Ru2TiGe [Fm-3m, No. 225], at 600 K; r²SCAN; median MFP of heat-carrying phonons: 14 nm; median group velocity of heat-carrying phonons: 2.7 km s⁻¹; τ_median of heat-conducting phonons: 5.4 ps
MgNi2O3 [Immm, No. 71], at 600 K; r2SCAN+U; median MFP of heat-carrying phonons: 94 nm; median group velocity of heat-carrying phonons: 4.3 km s⁻¹; τ_median of heat-conducting phonons: 20 ps
K8SnSb4 [Fd-3m, No. 227], at 300 K; r2SCAN+rVV10; median MFP of heat-carrying phonons: 29 nm; median group velocity of heat-carrying phonons: 1.6 km s⁻¹; τ_median of heat-conducting phonons: 15 ps
Ba4FeTaO8 [Cmmm, No. 65], at 300 K; r2SCAN+U; median MFP of heat-carrying phonons: 41 nm; median group velocity of heat-carrying phonons: 2.5 km s⁻¹; τ_median of heat-conducting phonons: 14 ps
SrCaAg2As2 [P-3m1, No. 164], at 300 K; r²SCAN; median MFP of heat-carrying phonons: 13 nm; median group velocity of heat-carrying phonons: 2.1 km s⁻¹; τ_median of heat-conducting phonons: 5.7 ps
BaDy2MnO5 [Pnma, No. 62], at 300 K; r2SCAN+U; median MFP of heat-carrying phonons: 45 nm; median group velocity of heat-carrying phonons: 2.6 km s⁻¹; τ_median of heat-conducting phonons: 13 ps
Mg4MnTe5 [I-4], at 300 K; r2SCAN+rVV10; median MFP of heat-carrying phonons: 210 nm; median group velocity of heat-carrying phonons: 2.0 km s⁻¹; τ_median of heat-conducting phonons: 110 ps
SrTb2S4 [Pnma, No. 62], at 600 K; r²SCAN; median MFP of heat-carrying phonons: 14 nm; median group velocity of heat-carrying phonons: 2.2 km s⁻¹; τ_median of heat-conducting phonons: 5.1 ps
MgZn7O8 [Cm, No. 8], at 300 K; r²SCAN; median MFP of heat-carrying phonons: 160 nm; median group velocity of heat-carrying phonons: 2.7 km s⁻¹; τ_median of heat-conducting phonons: 47 ps
Y2SnTe4 [C2/m], at 300 K; r2SCAN+rVV10; median MFP of heat-carrying phonons: 17 nm; median group velocity of heat-carrying phonons: 1.6 km s⁻¹; τ_median of heat-conducting phonons: 10 ps
NaCdVO4 [Cmcm], at 300 K; r²SCAN; median MFP of heat-carrying phonons: 7.7 nm; median group velocity of heat-carrying phonons: 2.5 km s⁻¹; τ_median of heat-conducting phonons: 3.2 ps
YSc2N3 [P-3m1], at 600 K; r²SCAN; median MFP of heat-carrying phonons: 15 nm; median group velocity of heat-carrying phonons: 4.4 km s⁻¹; τ_median of heat-conducting phonons: 3.7 ps